(101) surface of α-cristobalite SiO₂ with 4.9 Q³ silanols/nm², band of the Mo-Cl stretch of Cl bonded to Mo (one mode per cell) at the reacting site before the step O-MoCl3(OH)* + H2O → O-MoCl2(OH)2* + HCl (earlier: MoCl5 binds at O-H and loses Cl as HCl, then H2O replaces the grafted group's Cl with OH, releasing HCl), simulation cell of 1.6 nm² by r2SCAN+rVV10 (remark: such values missed their lab check in r2SCAN+rVV10; less sure, as it couples to atoms that were held) -> harmonic frequency 411 cm^-1, harmonic wavenumber after deuteration (H → D) 414 cm^-1
wurtzite gallium nitride, beryllium-boron pair (Be(Ga)–B(Ga)), charge 0, Cs symmetry, local vibrational mode: the 10th highest of 11, in a phonon gap by r2SCAN meta-GGA (remark: its lab check passed, but had no case like this) -> harmonic vibrational frequency 438 cm^-1, ω_harm (defect B: ¹¹B → ¹⁰B) 440 cm^-1
amorphous HfO₂ with 6.7 OH/nm², band of the O-H stretch of hydrogen-bonded OH bonded to two Hf (one mode per cell) at the reacting site before the step O-HfCl3* + H2O → O-HfCl2(OH)* + HCl (earlier: HfCl4 binds at O-H and loses Cl as HCl), simulation cell of 1.2 nm² by DFT (PBEsol) (remark: such values missed their lab check in r2SCAN+rVV10; one small patch, and a learned potential made the glass) -> harmonic frequency 2242 cm^-1
hydroxyl-terminated α-Al₂O₃(0001) (15.3 μ-OH/nm²), band of the rock of CH3 bonded to C (mixed with the C-C stretch of CH3 bonded to C; 2 modes per cell) at the reacting site after the step O-H* + Ru(EtCp)2 → O-Ru(EtCp)* + EtCpH, simulation cell of 1.4 nm² by rev-vdW-DF2 (remark: such values missed their lab check in r2SCAN+rVV10; the product may have lower forms) -> harmonic band position averaged over modes with intensities as weights 1053 cm^-1
2×1-reconstructed (100) face of silicon with one hydrogen atom chemisorbed on every dimer atom, band of the antisymmetric C-H stretch of CH3 bonded to C (12 modes per cell) at the reacting site after the step Si-H* + Hf(NEt2)4 → Si-Hf(NEt2)3* + HNEt2, simulation cell of 1.2 nm² by DFT (PBEsol) (remark: the product may have lower forms) -> harmonic band position averaged over modes with intensities as weights 3027 cm^-1
zinc-blende Si₀.₅Ge₀.₅ [F4̄3m, no. 216], antimony-boron pair (Sb(Si)–B(Ge)), an ordered alloy, charge 0, C3v symmetry, local vibrational mode: the 3rd highest of 3, 2-fold degenerate, in a phonon gap by RPBE at r2SCAN's lattice (remark: its lab check passed, but had no case like this) -> harmonic vibrational frequency (64-site supercell, single k-point) 286 cm^-1
clean (111) surface of rhodium, band of the symmetric Rh-Al stretch of Al bonded to two C and three Rh (mixed with the motion of the slab's own bonds; one mode per cell) at the reacting site before the step Cl* + AlMe2* → AlMe2Cl (earlier: AlMe2Cl monomer dissociates at its bond to Cl), simulation cell of 1.0 nm² by rev-vdW-DF2 (remark: such values missed their lab check in r2SCAN+rVV10) -> harmonic frequency 296 cm^-1
wurtzite ZnO [P63mc], N on O's site next to a vacancy of Zn, charge -2, Cs symmetry, local vibrational mode: the 2nd highest of 3, mainly a stretch of Zn-N by RPBE at r2SCAN's lattice (remark: its lab check passed, but had no case like this) -> harmonic vibrational frequency 641 cm^-1
zinc-blende cadmium telluride, vacancy-phosphorus pair (V(Te)–P(Te)), charge +1, Cs symmetry, local vibrational mode: the 2nd highest of 4 found about its light atoms by RPBE at r2SCAN's lattice -> harmonic vibrational frequency (64-site supercell, single k-point) 313 cm^-1
β-Si₃N₄(0001) with NH₂ and NH coverages of 6.0 and 6.0 nm⁻², band of the Si-N stretch of NH2 bonded to Si (mixed with the motion of the slab's own bonds; 2 modes per cell) at the reacting site after the step N-H* + RuCp2 → N-Ru(C5H5)* + CpH, simulation cell of 1.5 nm² by rev-vdW-DF2 (remark: such values missed their lab check in r2SCAN+rVV10; the product may have lower forms) -> harmonic band position averaged over modes with intensities as weights 837 cm^-1
Ge(111), with one H on each top Ge atom, band of the antisymmetric deformation of CH3 bonded to Si (6 modes per cell) at the reacting site after the step Ge-H* + SiMe3(NMe2) → Ge-SiMe3* + HNMe2, 1.2 nm² cell by rev-vdW-DF2 (remark: the product may have lower forms) -> harmonic band position averaged over modes with intensities as weights 1409 cm^-1
hafnium silicate [I4₁/amd, no. 141], hydrogen-titanium pair (Hᵢ–Ti(Hf)), charge 0, C1 symmetry, local vibrational mode: the 2nd highest of 3, in a phonon gap by HSE06 at r2SCAN's lattice (remark: its lab check passed, but had no case like this) -> harmonic vibrational frequency 797 cm^-1